DFT results

transition-state theory on rev-vdW-DF2//r2SCAN+rVV10 gives the reaction C2H5O* + H2O → EtOH + OH* at a full inhibitor layer of ethanol (bound by EtOH + OH* → C2H5O* + H2O; 3.4 per nm²) on a-SiO₂ slab with 4.1 surface OH per nm² (1.45 nm² slab cell, gas phase at 10 Pa) (remark: r2SCAN+rVV10 missed its lab check on layers' densities and losses; one patch of a glass that a learned potential made; the slab has a lower form) a −kB d ln k_des/d(1/T) of the gaseous product at 250 °C of 0.44 eV and a lg(k_des/s⁻¹) for gaseous product desorption, T = 250 °C of 12.0.
transition-state theory on ωB97M-V//r2SCAN+rVV10 predicts that the reaction O-H* + Hf(MeCp)2Me(OMe) → O-Hf(MeCp)2(OMe)* + CH4 (Hf(MeCp)2Me(OMe) = methoxo(methyl)bis(methylcyclopentadienyl)hafnium) on amorphous HfO2 with 6.7 OH per nm² (1.19 nm² cell, gas at 10 Pa) (remark: not checked against measurements; one patch of a glass that a learned potential made; with estimated vibrations) has a −kB d ln k_des/d(1/T) of the gaseous product at 250 °C of 0.33 eV and a lg(k_des/s⁻¹) for gaseous product desorption, T = 250 °C of 12.6.
transition-state theory on optB88-vdW//r2SCAN+rVV10 gives the reaction C6H6O3P* + H* → C6H6 + HO3P* at a full inhibitor layer of phenylphosphonic acid (bound by PhPO3H2 + OH* → PC6H6O3* + H2O; 3.6 per nm²) on amorphous Al2O3 with 7.2 OH per nm² (1.11 nm² cell) (remark: r2SCAN+rVV10 missed its lab check on layers' densities and losses; one patch of a glass that a learned potential made; the slab has a lower form) a −kB d ln k_des/d(1/T) of the gaseous product at 250 °C of 0.56 eV and a lg(k_des/s⁻¹) for gaseous product desorption, T = 250 °C of 9.6.